{"compound": "Rb2MgTlSb2", "space_group": "#72", "method": "r2SCAN+rVV10", "unscreened Drude plasma energy [eV]": 2.15, "smallest principal Drude plasma energy ħω_p [eV]": 0.10, "lowest plasmon energy ħω_pl [eV]": 10.19, "interband absorption onset energy [eV]": 0.74, "solar absorptance αs (opaque) [%]": 67, "luminous transmittance T_lum for a 10 nm thin film [%]": 41}
{"compound": "ordered Mg2In2.5Al0.5", "space_group": "#123", "method": "r²SCAN", "unscreened Drude plasma energy [eV]": 8.64, "smallest principal Drude plasma energy ħω_p [eV]": 7.47, "lowest plasmon energy ħω_pl [eV]": 11.71, "−ε1/ε2 at 633 nm": 1.4, "solar absorptance αs (opaque) [%]": 14, "luminous transmittance T_lum for a 10 nm thin film [%]": 13}
{"compound": "MoMnRuAl", "space_group": "#216", "method": "r²SCAN", "unscreened Drude plasma energy [eV]": 2.87, "lowest plasmon energy ħω_pl [eV]": 19.63, "solar absorptance αs (opaque) [%]": 39, "luminous transmittance T_lum for a 10 nm thin film [%]": 19, "absorptive part ε2 of the interband dielectric function averaged from 800 to 2500 nm": 52}
{"compound": "HfRh5Zn4", "space_group": "#123", "method": "r²SCAN", "unscreened Drude plasma energy [eV]": 5.10, "smallest principal Drude plasma energy ħω_p [eV]": 4.61, "lowest plasmon energy ħω_pl [eV]": 13.01, "−ε1/ε2 at 633 nm": 0.03, "solar absorptance αs (opaque) [%]": 41, "luminous transmittance T_lum for a 10 nm thin film [%]": 28}